Within r²SCAN, a complex of an O interstitial defect and a Sc monovacancy in cubic intermetallic ScAl (Pm-3m, no. 221) is found to have an Ω_rel (supercell size: 216 sites) of -6.8 Å³, a separation between the defect atom and its nearest Al neighbour of 1.85 angstrom, a separation between the O defect and the vacancy center of 2.55 angstrom and a net atomic charge of the O defect atom from Bader analysis of -1.77 e.
Within HSE06, interstitial Cl in amorphous Ga-Zn oxide (Ga:Zn = 1:2) (at a site where it rests at charge -1 as a chloride ion, with Cl bonded to Zn at 2.30 Å, Zn at 2.38 Å, Fermi level at the conduction band minimum, against ½Cl2) (remark: a learned potential made the glass; not checked against measurements; one site in one model; may include the glass's own relaxation; includes a lasting rearrangement of the glass) is found to have a formation energy at charge -1 of -1.69 eV.
CH3N(CH)CH2CH2N(CH3)CH3 adsorbed on Al-terminated Ni2Al3(10-11) was studied in rev-vdW-DF2, where its nearest-neighbour C_ads–Al_surf distance equals 2.03 angstrom, its nearest-neighbour N_ads–Al_surf distance equals 2.19 angstrom, its d_max(C-N) within the adsorbate equals 1.52 angstrom and its adsorbate C–C bond length equals 1.53 angstrom.
[CeF₄(OH)(H₂O)₂]- in aqueous media (pentagonal bipyramid, spin multiplicity 1) was studied in B3LYP-D4/C-PCM with no outer waters, where its smallest bond length between Ce and F equals 2.166 angstrom, its longest bonded Ce–F distance equals 2.192 angstrom, its Ce–OOH distance equals 2.184 angstrom, its min. Ce–water bond length equals 2.624 angstrom and its longest Ce–OH2 bond length equals 2.638 angstrom.
Within CCSD(T) with measured sublimation enthalpies, the reaction Ni(dmap)2(g) + 2 SiH4(g) → Ni(s) + 2 SiH3OCH(CH2N(CH3)2)(CH3)(g) + H2(g) (dmap: 1-dimethylamino-2-propoxide) is found to have an enthalpy of reaction at 298 K of -1.64 eV.
Ta substituting for Ni in orthorhombic dinickel silicide (Ni₂Si) (Pnma, no. 62) (lowest-energy inequivalent site) was studied in r²SCAN, where its Bader charge on Ta equals 1.21 e, its local magnetic moment on Ta equals 0 μB, its trace of the relaxation volume tensor equals 10.7 Å³, its shortest Ta-Si interatomic distance equals 2.52 angstrom and its shortest Ta-Ni interatomic distance equals 2.60 angstrom.
gaseous SiH3Ph (name: phenylsilane) was studied in binary-encounter-Bethe (BEB) theory on G0W0 levels//ωB97X-D3(BJ) (remark: not checked against measurements), where its electron-impact total ionization cross section (TICS) at 70 eV equals 18.4 Å², its electron-impact total ionization cross section (TICS) at 100 eV equals 17.6 Å², its electron-impact total ionization cross section (TICS) at 200 eV equals 13.6 Å², its electron-impact total ionization cross section (TICS) at 500 eV equals 7.84 Å² and its electron-impact total ionization cross section (TICS) at 1000 eV equals 4.72 Å².
Within harmonic transition-state theory on rev-vdW-DF2, the reaction NH3* + I* → NH2* + HI* on Al-terminated NiAl(100) (remark: this method missed its lab check on barriers; no saddle, and the path may rise further) is found to have a lg(kf/s⁻¹) at 200 °C, site-normalised, unit coverages of -6.1, a lg(kf/s⁻¹) at 300 °C, site-normalised, unit coverages of -2.6, a lg(kf/s⁻¹) at 400 °C, site-normalised, unit coverages of -0.1 and a log10 of the reverse rate coefficient in s⁻¹ per surface site at 300 °C, for unit coverages of the reacting species of 8.8.
A surface O atom (bonded to Si, and to Zn of the adsorbate; level with the adsorbate-free surface's top heavy atom) beside the adsorbed product of the step O-H* + ZnEt2 → O-ZnEt* + C2H6 on dimer-reconstructed Si₀.₅Ge₀.₅(100) bearing OH on Si and H on Ge in all dimers, in an alternating left-right pattern along the row (adsorption density 0.82 nm⁻²) was studied in PBEsol ΔSCF on r2SCAN+rVV10 geometries (remark: its lab check passed, but had no case like this; one random arrangement of the alloy; the product may have lower forms), where its O 1s core ionization energy (relative to the vacuum level of the surface with no adsorbate, calibrated using one experimental peak) equals 535.11 eV.
Within optB88-vdW//rev-vdW-DF2, the dissociation step *Mo(CH₂CHCHCH₂)(CH₂CHCCH₂) → *Mo(CH₂CHCHCH₂) + *CH₂CHCCH₂ on O/Mo(110) with 8.0 O atoms per nm² already on the surface (surface cell area 1.12 nm²) (remark: the same calculation in rev-vdW-DF2 missed its lab check on clean surfaces' barriers; the layer rearranges into a higher form than its reference, and a lower one may exist; DFT didn't follow the whole path) is found to have an activation energy from the adsorbed reactant of 1.05 eV and a reverse barrier referenced to the products adsorbed separately of 1.14 eV.
Within harmonic transition-state theory on rev-vdW-DF2, Rh(acac)3* → Rh(CH₃C(O)CHC(CH₂)O)(acac)2* + H* on C₂H₅-modified Rh(111) (C₂H₅ coverage 3.2 nm⁻²) (1.57 nm² cell, acac: acetylacetonate) (remark: this method missed its lab check on clean surfaces' barriers; any barrier to entering the layer is left out; may be too fast, as any rise to the separated fragments isn't counted) is found to have a log10 γ (reaction probability per gas-phase collision with the surface, no blocking by the layer, 300 °C) of -0.1.
Within rev-vdW-DF2, the reaction CH3CH2OH* → CH2CH2OH* + H* on Ir(111) precovered with 1.9 (MeCp) per nm² (1.61 nm² cell) (remark: this method missed its lab check on clean surfaces' barriers; any barrier to entering the layer is left out) is found to have an apparent activation energy relative to the gas-phase reactant of 0.21 eV.
An In atom (bonded to 6 O; 2.34 Å from the defect) at an O vacancy (charge +2; the missing O was bonded to 4 In; nearest metals In at 2.3 Å, In at 2.7 Å, In at 2.7 Å, In at 2.8 Å and In at 3.4 Å) in amorphous In-Zn mixed oxide with a molar In-to-Zn ratio of 5:1 was studied in LAK on r2SCAN geometries (remark: such values missed their lab check, which had only other elements; a learned potential made the glass), where its quadrupole coupling constant C_Q of ¹¹⁵In equals 162 MHz.
Within r2SCAN+rVV10, the band of the Si-Cl stretch of Cl bonded to Si (2 modes per cell) at the reacting site after the step SiH2Cl2(g) → SiH2Cl* + Cl* (at two bonded surface atoms (bare Si and bare Ge)) on otherwise H-covered Si(110) (1.3 nm² cell) (remark: the product may have lower forms) is found to have an intensity-weighted mean harmonic frequency of 529 cm-1 and a vibrational wavenumber in the harmonic approximation with hydrogen exchanged for deuterium of 524 cm-1.
A Ga atom (bonded to 4 O at 1.84 Å) in amorphous Ga-Zn mixed oxide with a molar Ga-to-Zn ratio of 5:1 (melt-quench model no. 5, without defects) was studied in LAK on r2SCAN geometries (remark: such values missed their lab check; a learned potential made the glass), where its C_Q (e²qQ/h) of ⁷¹Ga equals -19.2 MHz.
Al(CH₃)Cl₂* → Al(CH₃)Cl* + Cl* on Al/Cu-terminated θ-CuAl₂(101) was studied in rev-vdW-DF2 (remark: this method puts whole depositions too far uphill), where its ΔrE for separately adsorbed species equals 0.05 eV.
cubic gallium antimonide (GaSb) (F-43m, no. 216) ([11-2] shear on (111) at fixed hydrostatic p = 4 GPa, other σij relaxed, σ and ε taken with respect to the unsheared state at p) was studied in r²SCAN (remark: on a k-mesh that may miss the band edges), where its calculated energy gap Eg at a shearing strain of 31.5% equals 0.00 eV.
Within rev-vdW-DF2//r2SCAN+rVV10, the reaction O-AlCl2* + H2O2 → O-AlCl(OOH)* + HCl (co-reactant's ligand exchange; following O-H* + AlCl3 → O-AlCl2* + HCl; the grafted Al is bonded to one O and one OH of the surface) on (101) surface of α-cristobalite SiO₂ with 4.9 Q³ silanols per nm² (1.63 nm² supercell) (remark: r2SCAN+rVV10 missed its lab check on barriers; a higher saddle may lie on the way) is found to have a forward barrier from the adsorbed state of 1.19 eV, a ΔETS (vs. separated reactants) of 0.26 eV and a reverse barrier from the adsorbed products of 0.49 eV.
An Au interstitial defect in 4H-silicon carbide (4H polytype, charge +2, spin 1/2, about Cs symmetry, nucleus: Si with 4 C at 1.83 to 1.90 Å, 1.83 Å from the atom with the most spin) was studied in r2SCAN on HSE06 geometries, where its spin-up minus spin-down electron count in the atom's Voronoi cell equals 0.009 electrons.
Within binary-encounter-Bethe (BEB) theory on G0W0 levels//ωB97X-D3(BJ), gaseous GaF(OH) (name: fluoro(hydroxo)gallium) (remark: not checked against measurements) is found to have an electron-impact total ionization cross section (TICS) at 10 eV of 0.0268 Å², an electron-impact total ionization cross section (TICS) at 12 eV of 0.150 Å², an electron-impact total ionization cross section (TICS) at 15 eV of 0.589 Å², an electron-impact total ionization cross section (TICS) at 20 eV of 1.77 Å², an electron-impact total ionization cross section (TICS) at 30 eV of 3.53 Å² and an electron-impact total ionization cross section (TICS) at 50 eV of 5.39 Å².
The reaction Si-O + HBr → Si-Br + H-O of one molecule with one Si-O bond in amorphous MgSiO₃ network (at one 1.66 Å bond picked for a low transition state and for a low product, with the attacked Si bonded to 4 O, and the leaving O to 1 Si and 2 Mg at angles of 93° and 115° to the bond) was studied in PBE0-D3(BJ) on r2SCAN+rVV10 geometries (remark: a learned potential made the glass), where its calculated Γ-point band gap of the cell before the molecule is introduced equals 5.90 eV.
N on O's site next to Sc on Hf's site in HfZrO4 (Pc) (polar orthorhombic phase, Hf and Zr in alternate (001) planes, charge +1, spin 1/2, on the O site with 2 Hf and 1 Zr at a mean 2.11 Å, about C1 symmetry, nucleus: N with 1 O at 1.39 Å, 1 Sc at 2.08 Å and 1 Zr at 2.21 Å, part of the defect and with the most spin) was studied in HSE06, where its smallest-magnitude principal value of the ¹⁴N hyperfine tensor equals -9.39 MHz, its ¹⁴N principal hyperfine coupling constant (middle by magnitude) equals -12.0 MHz, its largest-magnitude principal component of the nitrogen-14 hyperfine interaction equals 108 MHz and its core-polarization contribution to the ¹⁴N isotropic hyperfine coupling constant equals -39.7 MHz.
The 15 O atoms (those within 4 Å of the defect) at an O vacancy holding one H (charge -1; as H on metal; the missing O was bonded to 2 Ga and 1 Zn; nearest metals Ga at 1.2 Å, Ga at 1.7 Å, Zn at 2.7 Å, Ga at 3.5 Å and Zn at 3.6 Å) in amorphous Ga-Zn mixed oxide with a molar Ga-to-Zn ratio of 1:1 was studied in r²SCAN (remark: not checked against measurements; a learned potential made the glass; metals trap two of the electrons; without the cell's charged background, about 0.2 eV higher per unit of positive charge), where its mean initial-state O 1s core-level shift (CLS) in binding energy vs. the same atoms without the defect equals -0.08 eV.
Within DD-PBE0 on HSE06 geometries, a complex of Hf substituting for Al and Si substituting for Al in theta-aluminum oxide (C2/m, no. 12) (charge +1, spin 1/2, on the Al site with 4 O at a mean 1.77 Å and the Al site with 6 O at a mean 1.93 Å, about Cs symmetry, nucleus: O with 2 Al at 1.76 to 1.81 Å and 1 Hf at 2.04 Å, 2.04 Å from the atom with the most spin, mean of 2 alike) (remark: this charge is never the stable one) is found to have a ¹⁷O A_iso of -26.8 MHz, an anisotropic part b of the ¹⁷O hyperfine interaction (A∥ = a_iso + 2b) of -8.36 MHz, a CQ(¹⁷O) of -1.39 MHz and a spin-up minus spin-down electron count in the atom's Voronoi cell of 0.078 electrons.